Simulation summary

compound, space group, case, method, remark, result
La3CSb, P63/mmc, "Bi substituting for Sb, 1 in 6", hybrid DFT (HSE06), -, average DOS within approximately ±0.4 eV of the Fermi level 0.705 states/eV per atom
La4SnPTe2, P2/m, "neutral phosphorus on the tellurium site (site 2 of 2), 32-atom cell", hybrid DFT (HSE06), -, average DOS within approximately ±0.4 eV of the Fermi level 0.260 states/eV per atom
(101)-oriented YbPb surface, P4/mmm, 13.8 Å film, r2SCAN+D3(BJ), 4f levels left out, theoretical band gap Eg 0.00 eV
TiP2O6F2, P-3, "silicon atom occupying a phosphorus lattice site, 1 in 6", HSE06+D3(BJ), doubtful, theoretical largest Eg near the Fermi energy 3.977 eV; total magnetic moment per cell 0.500 μ_B; highest spin magnetic moment among all atomic sites 0.056 μ_B
(11-20)-oriented Ga3Al2PSb4 surface, R3m, 4.2 Å film, hybrid DFT (HSE06), -, theoretical minimum direct band gap 2.093 eV
(110)-oriented MnNi2Al3 surface, P4/mmm, 4.0 Å film, HSE12, -, E_vac − EF 4.69 eV
(110)-oriented HfFePtAl surface, F-43m, 6.6 Å film, mBEEF, -, spin polarisation near the Fermi level -26.52 %; highest spin magnetic moment among all atomic sites 2.622 μ_B
TaCrN, P31m, "C substituting for N (site 2 of 2), 1 in 9", DFT-PBEsol, -, substitution energy 1.11 eV
(001)-oriented Ti2TaW2Mo4 surface, C2/m, 20.1 Å film, hybrid DFT (HSE06), -, E_vac − EF 4.65 eV
Al2PBi, I-42d, -, PET-MAD-S 1.6 (machine-learned potential), -, atomic volume 25.7 Å3/atom
Ra2YOsO6, I4/mmm, -, DFT (r2SCAN), not the ground state, highest spin magnetic moment among all atomic sites 1.611 μ_B
(100)-oriented NaLiSeO4 surface, I-4, 5.3 Å film, DFT-PBEsol, -, surface energy σ 0.22 J/m²